At the DFT (PBEsol) level, Cu_5 cluster on monolayer MoTe2 (most favorable adsorption geometry found, cluster unreacted with the surface) (remark: the same calculation in r2SCAN+rVV10 missed its lab check; the program warned about an electronic state) shows an E_b = [n E_adatom/slab − E_cluster/slab − (n − 1) E_slab]/n of 0.76 eV, an energy required to detach a single atom from the cluster onto the bare surface as an isolated adatom of 1.17 eV, a formation energy per atom relative to the bulk metal of 1.57 eV, a mean adsorption energy per atom relative to free atoms (positive = exothermic) of 2.51 eV and a splitting energy into 3-atom + 2-atom adsorbed clusters of 1.54 eV.
At the HSE06 on r²SCAN geometries level, an O atom (bonded to 1 Ga and 2 Zn; 2.91 Å from the defect) at an O vacancy holding two H (charge 0; as two H on metals; the missing O was bonded to 2 In and 1 Zn; nearest metals In at 2.0 Å, Zn at 2.1 Å, In at 2.1 Å, Zn at 3.6 Å and Zn at 3.6 Å) in amorphous InGaZnO4 of low density (5.53 g/cm³) (remark: such values missed their lab check; a learned potential made the glass) shows a C_Q(¹⁷O) of 5.27 MHz.
According to HSE06 on r²SCAN geometries, an O atom (bonded to 1 In and 3 Zn; 3.06 Å from the defect) at interstitial H (charge +1; as a hydroxyl; nearest metals Zn at 2.2 Å, Zn at 2.3 Å, Zn at 2.4 Å, In at 2.8 Å and In at 2.9 Å) in amorphous In-Ga-Zn oxide (In:Ga:Zn = 5:1:6) (remark: such values missed their lab check; a learned potential made the glass; the sign means little, as η is near 1) has a C_Q(¹⁷O) of 2.30 MHz.
At the PBEsol ΔSCF on r²SCAN geometries level, the H-N pair (H_i–N_i) in 4H-CSi (4H polytype, charge 0, on the C site with 4 Si at 1.88 to 1.90 Å, atom: Si with 1 N at 1.69 Å and 3 C at 1.84 to 1.90 Å, 1.7 Å from the defect) (remark: such values missed their lab check; the frozen core may make Si's shifts 10 to 20% too large) shows a Si 2p binding energy shift with respect to the corresponding site in the pristine bulk of -0.03 eV and a Si 2p XPS chemical shift vs. the mean of all silicon sites in the defect-free crystal of -0.01 eV.
According to DD-r²SCAN, Ge diffusing interstitially in α-quartz O2Si in No. 154 (path: the lowest for long-range travel along one line, charge +2) (remark: not checked against measurements) has a migration barrier of 0.11 eV, a volume of migration, defined as +∂E_m/∂p of -2.1 Å^3, a strain derivative of the migration barrier for biaxial strain in the (001) plane (tensile positive) of 9 meV/%, a min. dE_m/dε over orientations (uniaxial stress ∥ [100], tensile ε > 0) of -34 meV/% and a max. dE_m/dε over orientations (uniaxial stress ∥ [100], tensile ε > 0) of 29 meV/%.
According to harmonic transition-state theory on rev-vdW-DF2, dissociation of adsorbed CoI2 into CoI* and I* on Si-terminated CoSi2(111) (remark: this method missed its lab check on barriers) has a log10(k_f/s⁻¹) at 200 °C of 8.3, a log10(k_f/s⁻¹) at 300 °C of 9.0, a log10(k_f/s⁻¹) at 400 °C of 9.5 and a log10 of the reverse reaction rate per site in s⁻¹ at unit coverages and 300 °C of 8.6.
According to r²SCAN-D4/SMD//B3LYP-D4 with 12 explicit outer waters, the aqueous half-reaction [Mo(OH)4(H2O)2] + H⁺ + e⁻ ⇌ [Mo(OH)3(H2O)3] (remark: the method's mean absolute error on like measurements is 0.30 V) has an E° vs SHE of -0.42 V.
At the DFT (r2SCAN) level, N_O in amorphous Ga-Zn oxide (Ga:Zn = 1:5) (O site, original bond lengths 1.80 Å (Ga), 1.89 Å (Zn), 1.98 Å (Zn), Fermi energy at the CBM, relative to ½N2 and ½O2) (remark: a learned potential made the glass; not checked against measurements, and a related check on crystals missed; one site in one model) shows a charged-state formation energy (q = +1) of 5.67 eV and a charged-state formation energy (q = -1) of 4.44 eV.
At the r²SCAN-D4//PBE0-D3(BJ) level, the gas-phase reaction Ga(NH2)3 → Ga(NH2)2 + NH2 (remark: not checked against measurements) shows an enthalpy of bond dissociation at 298 K of 349.3 kJ mol⁻¹.
According to B3LYP-D4/C-PCM, the first intermediate in the aqueous cleavage of the Al-N bond of Al(OH)2(H2O)-NHAl(OH)2(H2O) (a cluster model of AlN) by two HF (3 further explicit waters, etchant at 1 mol/L, its parts already together, a path on which the metal first binds the new group; at this point: with the bond whole and a new group other than water on the metal) has an Al-N bond distance (bond to the leaving group) of 1.936 angstrom, an Al-F bond length (entering group) of 1.720 angstrom and an angle θ between the newly formed bond and the bond to the leaving group (LG) of 114 °.
According to HSE06 + one-dimensional multiphonon theory, Ag on Ge's site in diamond-cubic Ge in Fd-3m (net spin 1 μB at charge -2 and 0 μB at charge -3) (remark: such values missed their lab check badly, and real capture can be far faster) has a direct multiphonon electron capture cross-section at 300 K, charge state -2 of 4.7e-20 cm², a direct multiphonon electron capture cross-section at 150 K, charge state -2 of 1.6e-20 cm², a direct multiphonon electron capture cross-section at 450 K, charge state -2 of 6.7e-20 cm², a C_n (300 K, direct multiphonon capture, defect charge q = -2 before capture) of 1.2e-12 cm³/s and a thermal activation energy of σ_n near 300 K, electron capture at q = -2 of 0.03 eV.
At the DFT (r2SCAN) level, a Hf vacancy (VHf) in tetragonal HfO4Si in No. 141 (total magnetic moment 1 μB for q = -1 and 0 μB for q = -2) (remark: one charge is never the lowest (negative U)) shows a mass-weighted displacement ΔQ between charge states -1 and -2 of 1.86 amu^½ Å and a largest atomic displacement between the -1 and -2 charge states of 0.10 angstrom.
According to ωB97M-V/C-PCM//B3LYP-D4, the Si-Si cleavage reaction between F⁻(aq) and the Si(OH)3-SiH3 cluster model of silicon (6 extra explicit H2O, [etchant] = 1 M, associative pathway) (remark: this method missed its lab check; the change with temperature is unreliable) has a per-bond log10 TST rate (rate in s⁻¹) for 1 M etchant at T = 80 °C of 6.2.
According to transition-state theory on r²SCAN+rVV10, the reaction Te (adatom) + As (top layer) → Te (top layer) + As (adatom) (an adatom's exchange into the top layer) on adsorbate-free AlAs(110) (surface cell area 1.36 nm²) (remark: not checked against measurements; a spin crossing wasn't calculated; its electronic state is in doubt) has a base-10 logarithm of the barrier-crossing rate constant in s⁻¹ at 400 °C of 4.2, a base-10 logarithm of the barrier-crossing rate constant in s⁻¹ at 550 °C of 5.7 and a base-10 logarithm of the barrier-crossing rate constant in s⁻¹ at 700 °C of 6.8.
At the r²SCAN+rVV10 level, SnS-structured SnS in the monolayer limit (under -2% uniaxial strain along the zigzag direction, armchair lattice constant fixed, relaxed from a polar initial structure) (remark: not checked against measurements) shows a lattice parameter (armchair) of 4.336 angstrom, a length of the zigzag lattice vector of 3.885 angstrom, a thickness t between the top and bottom planes of atoms of 3.01 angstrom, an off-center displacement of the metal ions along the armchair axis of 0.418 angstrom, an in-plane component of the 2D polarization of 352 pC/m and a cation effective charge over the full polar displacement of 4.4 e.
According to RPBE//rev-vdW-DF2, the reaction Ni(acac)2(g) + 3/2 [Al(N(CH3)2)3]2(g) → NiAl(s) + 2 Al(N(CH3)2)2(acac)(g) + 5 CH3NCH2(g) + 5/2 H2(g) (acac: acetylacetonate) (remark: this method missed its lab check, putting depositions too far uphill) has an electronic reaction energy ΔE_r of 2.12 eV, a Gibbs free energy of reaction at 200 °C and 1 bar partial pressure of each gas of -4.34 eV, a Gibbs free energy of reaction at 300 °C and 1 bar partial pressure of each gas of -5.48 eV and a Gibbs free energy of reaction at 400 °C and 1 bar partial pressure of each gas of -6.62 eV.
According to r²SCAN+rVV10, the reaction Ga(C2H5)2* → GaC2H5* + H* + C2H4(g) (β-hydride elimination; the group's β H atom goes to a surface Si atom that is three or more bonds from its site) at the two atoms of one dimer (Si-Ga(C2H5)2 and Si-H) on Si(001)-(2×1), bare except at the reaction site (surface cell area 2.36 nm²) (remark: the surface rearranged as it relaxed) has a r(H-Si), bond formed, in the product geometry of 1.49 angstrom.
According to a collision-limit estimate on PBE0-D3(BJ), the gas-phase reaction MoCl5(PMe3) → MoCl5 + PMe3 (remark: not checked against measurements) has an upper limit of log10 k∞ (k∞ in s⁻¹) at 200 °C of 2.2, an upper limit of log10 k∞ (k∞ in s⁻¹) at 300 °C of 5.0 and an upper limit of log10 k∞ (k∞ in s⁻¹) at 400 °C of 7.0.
At the RPBE//rev-vdW-DF2 level, Al(CH3CH(CH2)CH3)3 adsorbed on Al-terminated RuAl(100) precovered with 14.9 Al per nm² (1.61 nm² surface supercell) (remark: the same calculation in rev-vdW-DF2 missed its lab check on clean surfaces; an adsorbed state may be short-lived; the layer is metastable; it binds differently on the clean surface) shows a change in E_ads with respect to the pristine surface (positive = less strongly bound) of 0.09 eV.
According to HISS, an O vacancy holding two H in amorphous In-Ga oxide (In:Ga = 2:1) (averaged across sites) (remark: a learned potential made the glass; not checked against measurements; only 4 of 8 sites gave a value) has an energy of reaction per H for incorporation of H from H2 gas into the vacancy, q = 0 before and 0 after filling, E_F at CBM (negative = exothermic) of -0.02 eV and an energy of reaction per H for incorporation of H from H2 gas into the vacancy, q = +2 before and 0 after filling, E_F at CBM (negative = exothermic) of 0.07 eV.
At the r²SCAN-D4//ωB97X-D3(BJ) level, the gas-phase reaction e + BCl2I → BCl2 + I⁺ + 2e (remark: not checked against measurements) shows a thermochemical threshold at 0 K of 13.67 eV.
According to HSE06 on r²SCAN geometries, an H atom (neighbours Zn at 1.65 Å (which has 3 O), Zn at 1.65 Å (3 O); nearest O at 2.65 and 3.00 Å) at an O vacancy holding one H (charge -1; as H on metal; the missing O was bonded to 1 Ga and 2 Zn; nearest metals Zn at 2.0 Å, Zn at 2.0 Å, Ga at 2.1 Å, In at 2.6 Å and Ga at 3.3 Å) in amorphous oxide with a metal composition of In:Ga:Zn = 5:1:3 (remark: such values missed their lab check, which had only other elements; a learned potential made the glass; metals trap two of the electrons, and in HSE06 such forms are almost never as stable as charge +1) has a ²H quadrupole coupling constant C_Q of 0.089 MHz and an EFG asymmetry parameter η of 0.14.
At the ωB97M-V//r²SCAN+rVV10 level, an inhibitor layer of pivalic acid (bound by tBuCOOH + OH* → C5H9O2* + H2O) on a-HfO2 with a surface OH coverage of 6.7 per nm² (1.19 nm² surface unit cell) (remark: r2SCAN+rVV10 missed its lab check on layers' densities and losses; one patch of a glass that a learned potential made) shows a maximum coverage before sites run out or added molecules gain over 1.0 eV less than the first of 3.3 molecules per nm².
According to B2GP-PLYP-D3(BJ)//ωB97X-D3(BJ), gaseous MoO2(OMe) (name: methoxodioxomolybdenum) (remark: not checked against measurements) has a vertical ionisation energy (VIE) of 8.54 eV, an adiabatic ionization potential of 8.30 eV, a VEA of 1.44 eV, an EA (adiabatic) of 1.70 eV and a VDE of the anion of 1.79 eV.
According to DFT (LDA), brookite TiO2 with 4 In for Ti and 2 O vacancies in 8 formula units (lowest arrangement found, stress-free) (remark: the same calculation in r2SCAN+rVV10 missed its lab check; the rutile cell is probably only metastable; the brookite cell is probably only metastable; the brookite cell is partly reconstructed; these methods wrongly put other TiO2 phases below rutile; the brookite cell's phonons weren't tested) has a relative phase energy E − E(rutile) of -163.1 meV per formula unit.
At the DFT (LDA) level, polar orthorhombic (Pca21) HfO2 with Mo on 6.25% of the cation sites and compensating vacancies on 3.12% of the cation sites (stress-free, one quasi-random Hf29Mo2O64 cell, uniform polarization reversal with the polar and spacer layers swapping roles) (remark: not checked against measurements; another path to the same state is lower) shows a polarization switching barrier of 122.2 meV per formula unit.
According to rev-vdW-DF2, an ordered monolayer of the amine C12H27N (R-NH2 → RNH2*, R = dodecyl) on bare Co(0001) (4.76 molecules per nm², 1 per cell) (remark: this kind of calculation missed its lab check; such changes were mostly too negative) has a work function change upon coating of -2.96 eV.
At the RPBE//r²SCAN+rVV10 level, the reaction HCl(g) → HCl(surface, split or whole) on pristine rutile TiO2(110) after adsorption of 2.6 HCl/nm² (surface unit cell of 1.15 nm²) (remark: not checked against measurements; sensitive to the slab's thickness) shows a mean energy change of the reaction on going from zero to this coverage of -0.53 eV and a mean energy of reaction for raising the coverage from 1.7 per nm² to this value of -0.27 eV.
According to RPBE, a Ru self-adatom on Ru(0001) with 25 at.% Si in the outermost layer (remark: the same calculation in r2SCAN+rVV10 missed its lab check on metal adatoms; the added element's arrangement is assumed) has an adsorption energy relative to the free atom (negative = bound) of -5.023 eV.
According to r²SCAN+rVV10, the reaction O-H* + MoO2Br2 → O-MoOBr2(OH)* on Cu2O(100) slab with 5.6 bridge-bonded OH per nm² (native Cu oxide model) (1.43 nm² surface unit cell) has a d_TS(H–O) of the bond formed in the reaction of 1.23 angstrom, a d_TS(Mo–O) of the bond formed in the reaction of 2.27 angstrom, a d_TS(O–H) of the bond cleaved in the reaction of 1.21 angstrom and a lower bound on the imaginary frequency along the reaction coordinate at the transition state of 1405 cm-1.
At the HSE06 ΔSCF on r²SCAN+rVV10 geometries level, a Si atom (bonded to 2 H, and to O of the surface) of intact adsorbed SiH2 on amorphous Al2O3 with 7.2 OH per nm² (coverage 0.90 per nm²) (remark: not checked against measurements; one small patch, and a learned potential made the glass; the surface is metastable, as it has a lower form; at best metastable, as a reacted form is lower; a bond of the surface opens) shows a Si 2p3/2 chemical shift referenced to the silicon atom bonded to 2 H in the free SiH2 molecule of -3.14 eV.
At the HISS level, Ti_Ga + H near the interface of amorphous HfO2 on amorphous InGa3Zn2O8 (in the amorphous InGa3Zn2O8, 3.0 Å away from interface 1) (remark: one site in one model; includes a wider rearrangement of the stack; not checked against measurements) shows a reaction energy for defect passivation using H2 molecules as source or sink of atoms, Fermi level at the middle of the amorphous InGa3Zn2O8 band gap (exothermic negative) of -2.25 eV.